Calculated properties

amorphous gallium zinc oxide with an atomic Ga:Zn ratio of 5:1, Ga atom (with a share of the trapped electrons; neighbours O at 1.90, 1.91 and 1.91 Å; nearest metal Ga at 2.47 Å; 1.51 Å from the defect) at an O vacancy with one H 2.8 Å away (charge -1; as H on metal; the missing O was bonded to 3 Ga; the metals nearest to the vacant site are Ga at 1.5 Å, Ga at 1.6 Å, Ga at 2.3 Å, Ga at 2.9 Å and Ga at 3.1 Å) | DFT (r2SCAN) (remark: such values missed their lab check; a learned potential made the glass; metals trap two of the electrons) | ⁷¹Ga C_Q: -17.9 MHz | EFG asymmetry parameter η: 0.27
bixbyite In2O3, As-on-O substitution (As(O)), net spin moment: 0 μB for charge +5, 1 μB for charge +4, metastable defect configuration for charge +5 | DD-r²SCAN (remark: it has rearranged away from the named sites; one charge is never the lowest (negative U); an unsure charge correction) | ΔQ in the one-dimensional configuration coordinate diagram (+5/+4): 8.62 amu^½ Å | max. atomic displacement, +5/+4: 1.17 angstrom
Cu (Fm-3m, cubic), Si atom adsorption on the (111) surface, Si at the square-microfacet, close-packed A step of an unreconstructed (557) surface (terraces 12.4 Å wide), one Si per 7.6 Å of step edge, with 2 Cu neighbours at the step foot, 2 at the step edge and 1 on the terrace | DFT (PBEsol) (remark: converged only to about 0.04 eV) | change in work function (Φ − Φ_clean): 0.14 eV
Ti (P63/mmc), free-standing 0.42 nm diameter [10-10] nanowire, 4 atoms per repeat | RPBE on rescaled r²SCAN geometries (remark: not checked against measurements) | excess energy with respect to bulk at 0 K: 2.107 eV atom⁻¹ | surface excess energy based on nominal area at 0 K: 1.99 J m⁻²
pristine Mo(110), surface Mo atom (bonded to H and 10 Mo, and to Si of the adsorbate; level with the adsorbate-free surface's top heavy atom) beside intact adsorbed SiH2, θ = 0.89 nm⁻² | r²SCAN ΔSCF on r²SCAN+rVV10 geometries (remark: its lab check passed, but had no case like this; at best metastable, as a reacted form is lower) | BE(Mo 3d5/2) relative to the Fermi edge with single-line experimental calibration: 227.62 eV | Mo 3d5/2 binding energy shift relative to the substrate peak: -0.28 eV | Mo 3d5/2 CLS in the initial-state approximation, relative to the substrate peak: -0.26 eV | Mo 3d5/2 XPS shift due to final-state effects, measured from the substrate's own peak: -0.02 eV
antipolar orthorhombic (Pbca) ZrO2 with Ga on 12.5% of the cation sites and compensating vacancies on 3.12% of the O sites, clamped to the polar phase's (001) plane at 0% biaxial strain, in its own lowest orientation, one quasi-random Zr28Ga4O62 cell | DFT-LDA (remark: not checked against measurements) | shortest pseudocubic lattice parameter: 4.996 angstrom | intermediate axis length of the pseudocubic unit cell: 5.002 angstrom | longest cell edge in the pseudocubic setting: 5.191 angstrom
zinc-blende BN, C-Si pair (C(B)–Si(B)), charge +1, spin 1/2, about Cs symmetry, nucleus: B with 4 N at 1.54 to 1.60 Å, 2.59 Å from the atom with the most spin, mean of 2 alike | hybrid DFT (HSE06) (remark: this charge is never the stable one; in a test radical the isotropic part was over 25% off the all-electron value) | isotropic ¹¹B hyperfine coupling constant: 5.02 MHz | ¹¹B anisotropic hyperfine constant b (A∥ = a + 2b): 1.26 MHz
the aqueous cleavage of the Sc-N bond of ScCl2(H2O)-NHSc(OH)2(H2O) (a cluster model of ScN) by HF, 3 further explicit waters, etchant at 1 mol/L, a path on which the metal first binds the new group | LC-ωPBE-D3(BJ)/SMD//B3LYP-D4 (remark: this method missed its lab check; includes the metal's uptake of water; the metal may hold too few waters; forms with a further bridge, which can be much lower, were left out) | Gibbs free energy of the reactant complex relative to the separated reactants at 25 °C: -98.2 kJ mol⁻¹ | ΔG‡(TS1) vs. separated reactants (Sc–F formation, 25 °C): -70.0 kJ mol⁻¹ | ΔG(INT) relative to isolated reactants (bond unbroken, new metal-bound group other than H₂O, T = 25 °C): -139.9 kJ mol⁻¹ | relative Gibbs energy of TS2 at 25 °C (Sc-N cleavage and 2 H transfers, separated reactants set to zero): -76.3 kJ mol⁻¹ | Gibbs free energy of the product complex relative to the separated reactants at 25 °C: -190.5 kJ mol⁻¹